First-principles data

BEEF-vdW run on AgPbTeF (P4/nmm, no. 129) (remark: doubtful) finished: me* = 0.44 m_0
DFT (PBEsol) run on Pt2GeSn (Fdd2) finished: cell volume per atom = 18.4 Å3/atom
HSE06 hybrid DFT run on CdCo₂AsP (I4mm, no. 107) (remark: doubtful) finished: cell volume per atom = 14.4 Å3/atom
vdW-DF-cx run on ullmannite-type IrBiS finished: calculated minimum direct energy gap = 1.204 eV
rMS-RPBEl run on Ni2CuTi5 (Imm2), on the lattice of Ni2CuAl5 finished: density of states within about 0.2 eV of the Fermi energy = 1.229 states/eV per atom
DFT (PBEsol) run on α-CW₂ (P3̄m1, no. 164) finished: K0 = 334 GPa
HSE06 hybrid DFT run on ordered Hg₀.₁₂₅Cd₀.₃₇₅Zn₀.₅Te (R3m, no. 160), +3.6% shear strain between [0001] and [1-100] finished: mean distance to the closest neighbouring atom = 2.703 Å, smallest first-neighbour distance of zinc = 2.657 Å, d_max from Zn to its first coordination shell = 2.723 Å
HSE06 hybrid DFT run on HfFeIr₂ (P4/mmm, no. 123) (remark: doubtful: the cell isn't fully relaxed) finished: C13 = 201.7 GPa, C33 = 366.2 GPa, C44 = 28.95 GPa, maximum atom-resolved spin moment = 3.565 μ_B, ν (Hill average) = 0.437, longitudinal acoustic velocity (polycrystalline average) = 4.002 km s⁻¹
r2SCAN meta-GGA run on Ra₄SrTe₅ (R3̄m, no. 166) finished: directional harmonic mean hole mass ⟨1/mh*⟩⁻¹ = 0.440 m_0
HSE06 hybrid DFT run on CrCdO6I (P-31c) finished: maximum atom-resolved spin moment = 2.841 μ_B
HSE12s run on BaSn (R3̄m, no. 166) (remark: doubtful: it includes the strain energy of another functional's geometry) finished: total-energy difference E − E_P63/mmc = 186.9 meV/atom
SevenNet-l3i5 (machine-learned potential) run on Ni₅Si (C2/m, no. 12) finished: formation energy from the elements = -0.29 eV atom⁻¹